N on Si's site with added H near the SiO<sub>2</sub>/Si(001) interface, model 3, 0.8 Å into the amorphous SiO2 from interface 1 by r²SCAN (remark: one site in one model; includes a wider rearrangement of the stack; its rebonding leaves an atom further out short of a bond; not checked against measurements) → energy of passivation with H<sub>2</sub> molecules as the source or sink of atoms (E<sub>F</sub> midway between the Si VBM and CBM, negative if exothermic) -0.81 eV
an O vacancy with added H near the interface of SiO2 on GaN(1-100), 0.7 Å into the amorphous SiO2 from interface 1 by r²SCAN (remark: one site in one model; not checked against measurements) → final-minus-initial energy of the passivation reaction, exchanging atoms with molecular H<sub>2</sub>, at E<sub>F</sub> = E<sub>v</sub> + E<sub>g</sub>/2 of GaN -0.71 eV
a regular Si-Si bond with added 2 H near the interface of SiO2 on relaxed Si0.25Ge0.75(001), 0.7 Å into the Si0.25Ge0.75 from interface 2 by HSE (remark: one site in one model; not checked against measurements) → final-minus-initial energy of the passivation reaction, exchanging atoms with molecular H<sub>2</sub>, at E<sub>F</sub> = E<sub>v</sub> + E<sub>g</sub>/2 of Si<sub>0.25</sub>Ge<sub>0.75</sub> -0.04 eV
Mg on Ga's site with added H near the interface of Si3N4 on the polar faces of GaN, 5.9 Å into the GaN from interface 1, the Ga face, (0001), of GaN against Si3N4 by HSE (remark: one site in one model; not checked against measurements) → final-minus-initial energy of the passivation reaction, exchanging atoms with molecular H<sub>2</sub>, at E<sub>F</sub> = E<sub>v</sub> + E<sub>g</sub>/2 of GaN -0.08 eV
C on O's site with added H near the interface of amorphous Al2O3 on amorphous InGa3Zn2O8, 1.0 Å into the amorphous InGa3Zn2O8 from interface 1 by r²SCAN (remark: one site in one model; includes a wider rearrangement of the stack; an unsure charge correction; the passivant doesn't stay bonded at the defect; its depth differs with its charge; not checked against measurements) → DFT reaction energy of passivation against H<sub>2</sub> molecules, E<sub>F</sub> at mid-gap in amorphous InGa<sub>3</sub>Zn<sub>2</sub>O<sub>8</sub> (negative values exothermic) -1.55 eV
Al on Ga's site with added H near the interface of amorphous Al2O3 on β-Ga2O3(-201), 0.5 Å into the β-Ga2O3 from interface 1 by HISS (remark: one site in one model; not checked against measurements) → passivation reaction energy (negative if exothermic) exchanging atoms with H2 molecules (Fermi level at mid-gap of β-Ga2O3) -1.31 eV
defect complex of Cu_In and H near the interface of amorphous HfO<sub>2</sub> on amorphous In<sub>2</sub>O<sub>3</sub>, 3.2 Å into the amorphous In2O3 from interface 1 by HISS (remark: one site in one model; includes a wider rearrangement of the stack; its depth differs with its charge; not checked against measurements) → DFT reaction energy of passivation against H<sub>2</sub> molecules, E<sub>F</sub> at mid-gap in amorphous In<sub>2</sub>O<sub>3</sub> (negative values exothermic) -2.73 eV
aluminum vacancy with 3 incorporated hydrogen atoms near the interface of amorphous Al<sub>2</sub>O<sub>3</sub> on amorphous InGaZnO<sub>4</sub>, 1.8 Å into the amorphous Al2O3 from interface 1 by r²SCAN (remark: one site in one model; includes a wider rearrangement of the stack; not checked against measurements) → DFT reaction energy of passivation against H<sub>2</sub> molecules, E<sub>F</sub> at mid-gap in amorphous InGaZnO<sub>4</sub> (negative values exothermic) -6.85 eV
B on Si's site with added H near the interface of SiO2 on the polar faces of 4H-SiC, 3.7 Å into the 4H-SiC from interface 1, the Si face, (0001), of 4H-SiC against SiO2 by HISS (remark: one site in one model; not checked against measurements) → energy change on passivation with the atomic chemical potential set by H<sub>2</sub> molecules and the Fermi level at the center of the 4H-SiC bandgap (negative if energy is released) -0.69 eV
Ge on Ga's site with added H near the interface of Al2O3 on cation-terminated In0.5Ga0.5As(001), 3.6 Å into the In0.5Ga0.5As from interface 1, the upper cation-terminated (001) face of In0.5Ga0.5As against Al2O3 by HSE (remark: one site in one model; the passivant doesn't stay bonded at the defect; includes a wider rearrangement of the stack; not checked against measurements) → final-minus-initial energy of the passivation reaction, exchanging atoms with molecular H<sub>2</sub>, at E<sub>F</sub> = E<sub>v</sub> + E<sub>g</sub>/2 of In<sub>0.5</sub>Ga<sub>0.5</sub>As 0.64 eV
substitutional N on the Si site with added H near the Si<sub>4</sub>O<sub>5</sub>N<sub>2</sub>/Si(001) interface, 3.9 Å into the Si from interface 1 by HSE (remark: one site in one model; not checked against measurements) → energy of passivation with H<sub>2</sub> molecules as the source or sink of atoms (E<sub>F</sub> midway between the Si VBM and CBM, negative if exothermic) -0.92 eV
model 2 of a normal Ge-Ge bond with 2 extra H atoms near the GeO<sub>2</sub>/Ge(001) interface, 0.0 Å into the Ge from interface 1 by HSE (remark: one site in one model; the defect moves or rebonds away from this site; not checked against measurements) → energy of passivation with H<sub>2</sub> molecules as the source or sink of atoms (E<sub>F</sub> midway between the Ge VBM and CBM, negative if exothermic) -0.22 eV
V_O with added H near the a-HfO<sub>2</sub>/a-Al<sub>2</sub>O<sub>3</sub> interface, 0.1 Å into the amorphous Al2O3 from interface 1 by HSE (remark: one site in one model; a lower structure may be missing; the passivant doesn't stay bonded at the defect; its depth differs with its charge; not checked against measurements) → DFT reaction energy of passivation against H<sub>2</sub> molecules, E<sub>F</sub> at mid-gap in amorphous HfO<sub>2</sub> (negative values exothermic) -0.56 eV
substitutional N on the Si site with added H near the HfO<sub>2</sub>/Si(001) interface, 2.1 Å into the Si from interface 1, the upper (001) face of Si against HfO2 by HSE (remark: one site in one model; includes a wider rearrangement of the stack; not checked against measurements) → energy of passivation with H<sub>2</sub> molecules as the source or sink of atoms (E<sub>F</sub> midway between the Si VBM and CBM, negative if exothermic) -0.86 eV